Simulation summary

PBEsol, at 300 K with vibrations gives orthorhombic Ti2NiB2 (space group #65) an atomic volume at 300 K with phonon contributions (PBEsol) of 10.39 Å^3/atom. PBEsol, at 300 K with vibrations gives FeCoB2 (space group Pmc21) an atomic volume at 300 K with phonon contributions (PBEsol) of 7.70 Å^3/atom.